{"formula": "Ti2Pt2GaSb", "sg": "I-42d", "xc": "HSE12s", "calculated band gap [eV]": 1.2}
{"formula": "YZrSb", "sg": "I4/mmm, tetragonal", "case": "neutral Y vacancy, 30-atom supercell, elemental reference states", "xc": "DFT-HSE06", "remark": "doubtful: it includes the strain energy of another functional's geometry", "formation enthalpy [eV]": 2.9}